DFT results

| compound | symmetry | functional | calculated band gap E_g [eV] |
|---|---|---|---|
| BeAl2Si34C36 | Cm | HSE06 hybrid DFT | 2.5 |